Calculated properties

- pristine W(110) compared to a-HfO2 with a surface OH density of 6.7 per nm², initial uptake of tetrakis(dimethylamido)hafnium with no inhibitor, precursor pressure at the surface 10 Pa: transition-state theory on r²SCAN+rVV10 (no better than guessing on published processes) (remark: this method missed its lab check on sticking probabilities; first steps on ideal surfaces, not a film's selectivity; one patch of a glass that a learned potential made; this approach missed its lab check on selectivity; uptake on W(110) may be too high) decadic logarithm of the uptake rate ratio r(W(110))/r(HfO2) at 150 °C 0.0, decadic logarithm of the uptake rate ratio r(W(110))/r(HfO2) at 250 °C 0.0, decadic logarithm of the uptake rate ratio r(W(110))/r(HfO2) at 350 °C 0.0